Simulation summary

Within scalar-relativistic ωB97M-V, the Nb–Rh pair (neutral atoms, isolated) (classical trajectories on the repulsive branch of the lowest potential curve found, at the stated c.m. energy) (remark: not checked against measurements) is found to have a MTCS at 100 eV of 4.43 Å², a MTCS at 300 eV of 2.98 Å², a MTCS at 1000 eV of 1.76 Å² and a MTCS at 3000 eV of 0.942 Å².
one Y atom on free-standing monolayer 1H-WS2 with a vacancy of one W and all its six S neighbours was studied in RPBE on r²SCAN+rVV10 geometries (remark: not checked against measurements; the empty opening is metastable; leaving the opening costs more), where its through-sheet diffusion barrier from where the atom lands equals 0.52 eV.
wurtzite-type AlN with zinc substituted on 8.33% and tin on 8.33% of the cation sites (0 GPa, Al40Zn4Sn4N48 quasirandom supercell, single configuration) was studied in hybrid DFT (HSE06), where its piezoelectrically stiffened longitudinal sound velocity along the c axis equals 9.76 km s⁻¹.
Within RPBE//rev-vdW-DF2, the dissociation of adsorbed NH into adsorbed H and N on NH-covered Mo(110) (precoverage 7.1 nm⁻²) (1.12 nm² of surface per periodic cell) (remark: not checked against measurements; the layer rearranges into a higher form than its reference, and a lower one may exist; the layer has a lower arrangement that the search missed; the search may have missed a lower arrangement of the layer) is found to have a ΔEr (each adsorbed species calculated separately) of -0.16 eV.
Within DFT (r2SCAN), an O atom (bonded to 3 Ga at 1.85 to 1.95 Å) in amorphous In-Ga-Zn oxide (In:Ga:Zn = 2:3:1) (defect-free, quenched sample 1) (remark: such values missed their lab check; a learned potential made the glass) is found to have a C_Q(¹⁷O) of 5.80 MHz and an asymmetry parameter of the nuclear quadrupole interaction of 0.23.
An ordered monolayer of the amine C18H39N (R-NH2 → RNH2*, R = octadecyl) on clean α-Al2O3(0001) surface (molecular coverage 3.41 nm⁻², 2 per periodic cell) was studied in r²SCAN+rVV10 on rev-vdW-DF2 geometries (remark: not checked against measurements), where its SAM formation energy per molecule vs the unfunctionalized surface and gas-phase precursor (negative if exothermic) equals -3.31 eV.
Within ωB97M-V/SMD//B3LYP-D4, Y–O bond cleavage in YF2(H2O)-OY(OH)2(H2O) (a cluster model of Y2O3) by HF in aqueous solution (alternative path (not the lowest found) with the incoming ligand adding to the metal first, 3 extra explicit waters, 1 M etchant) (remark: this method missed its lab check; the metal has fewer neighbors than in many solids, so may react far more easily than its film; the metal may hold too few waters; ωB97M-V's barriers on metals are below measured ones; forms with a further bridge, which can be much lower, were left out) is found to have a free energy of activation ΔG_act (25 °C, max. rise from reactants or any prior minimum) of 52.4 kJ mol⁻¹.
the Si–N bond-breaking reaction of SiF3-NHSiH3 (a cluster representing silicon nitride) with HF and acetic acid in water (associative route in 1 M pre-associated etchant with 3 extra explicit solvent waters) was studied in r²SCAN-D4/SMD//B3LYP-D4 (remark: this method missed its lab check), where its reactant-complex free energy at 25 °C, referenced to the free reactants equals 17.7 kJ mol⁻¹, its G(TS1) − G(separated reactants) for Si–F bond formation with H transfer at 25 °C equals 25.4 kJ mol⁻¹, its Gibbs energy change from the separated reactants to the first intermediate (adduct) at 25 °C equals -5.2 kJ mol⁻¹, its G_rel of the 2nd TS (2 H transfers, T = 25 °C, zero at isolated reactants) equals -1.9 kJ mol⁻¹, its Gibbs free energy of the second intermediate (adduct) relative to the separated reactants at 25 °C equals -26.0 kJ mol⁻¹ and its Gibbs free energy of TS3 (Si-O bond formation) relative to the separated reactants at 25 °C equals -15.9 kJ mol⁻¹.
Within hybrid DFT (HSE06), an O interstitial defect paired with a N interstitial defect in diamond cubic Si (ground-state structure at each charge state q) is found to have a minimum principal component of the elastic dipole tensor, charge state +1, Fermi level at the valence band maximum (positive for expansion) of -3.9 eV, an elastic dipole tensor, middle principal component, q = +1, EF at VBM, positive if the defect expands the lattice of 7.4 eV and a largest principal value of the elastic dipole tensor in charge state +1 with the Fermi level at the VBM (positive for lattice expansion) of 20.9 eV.
the N–Tc pair (neutral atoms, isolated) (collision: head-on, energy: CM frame, electronic state: lowest found) was studied in scalar-relativistic CCSD(T) (remark: not checked against measurements), where its internuclear separation at closest approach for E = 1 eV equals 1.271 Å, its internuclear separation at closest approach for E = 3 eV equals 1.232 Å, its internuclear separation at closest approach for E = 10 eV equals 1.139 Å, its internuclear separation at closest approach for E = 30 eV equals 1.000 Å, its internuclear separation at closest approach for E = 100 eV equals 0.811 Å and its internuclear separation at closest approach for E = 300 eV equals 0.627 Å.
the dissociation of gaseous SnH2(OH2) into SnH2 and H2O was studied in PBE0-D3(BJ)//ωB97X-D3(BJ) (remark: not checked against measurements), where its bond dissociation energy (BDE) at 0 K equals 0.49 eV.
Hf substituting for Ta in LiNbO3-type TaLiO3 was studied in r²SCAN with HSE06 band edges + a polaron self-interaction correction (remark: such peaks were too low in GaN; this method missed its lab check on levels), where its emission peak energy for radiative electron capture in charge state 0 equals 2.98 eV.
interstitial H near the interface of Al2O3 on As-terminated In0.5Ga0.5As(001) (defect 1.6 Å deep in In0.5Ga0.5As from its bottom As-terminated (001) face (interface 2, with Al2O3), +1 state bonded to 1 As, -1 state to 1 As) was studied in TASK (remark: one site in one model; its depth differs with its charge; the same calculation in HSE06 missed its lab check), where its +1/-1 trap level above the In0.5Ga0.5As valence band edge equals 0.43 eV.
Within HSE06 on r²SCAN geometries, an O atom (bonded to 3 Ga; 2.55 Å from the defect) at an O vacancy (charge 0; the missing O was bonded to 3 Ga; nearest metals Ga at 1.1 Å, Ga at 1.7 Å, Ga at 2.6 Å, Ga at 3.1 Å and Ga at 3.5 Å) in Ga2O3 in the amorphous state (remark: such values missed their lab check; a learned potential made the glass) is found to have a C_Q(¹⁷O) of 5.67 MHz.
Within transition-state theory with Eckart tunneling on PW6B95-D3(BJ)//ωB97X-D3(BJ), the gas-phase formation of SiBr3OCHO and HBr from SiBr4 and HCOOH by protonolysis (remark: the same calculation in ωB97M-V missed its lab check on rates; part of the path wasn't followed, so the barrier may be higher) is found to have a log10 of the high-pressure-limit rate constant (cm³ molecule⁻¹ s⁻¹) at 100 °C of -25.6, a log10 of the high-pressure-limit rate constant (cm³ molecule⁻¹ s⁻¹) at 200 °C of -23.3, a log10 of the high-pressure-limit rate constant (cm³ molecule⁻¹ s⁻¹) at 300 °C of -21.7 and a log10 of the high-pressure-limit rate constant (cm³ molecule⁻¹ s⁻¹) at 400 °C of -20.6.
The reaction N-H* + TaCl5 → N-TaCl4* + HCl on a-Si3N4 surface bearing 4.3 NH2 groups and 4.3 NH groups per nm² (cell footprint 1.16 nm²) was studied in optB88-vdW//r²SCAN+rVV10 (remark: not checked against measurements; its edge-sharing tetrahedra may be unusually reactive; one patch of a glass that a learned potential made; the adsorbed by-product has given its proton to another atom; the slab has a lower form), where its ΔE_rxn (separated reactants → adsorbed products) equals -1.54 eV and its E_des of the gaseous product equals 0.81 eV.